At the r2SCAN level, the Co-Ga compound Co3Ga (I4/mmm) shows a volume-normalized absorption cross section of a small nanosphere in water (400–700 nm) of 21 μm²/μm³ and a volume-normalized absorption cross section of a small nanosphere in water (700–1350 nm) of 4.5 μm²/μm³.
At the r2SCAN level, the Mössbauer hyperfine parameters of 193Ir in calcium iridium arsenide Ca2Ir3As4 (Fmmm) shows an average isomer shift relative to Ir metal of -0.62 mm/s.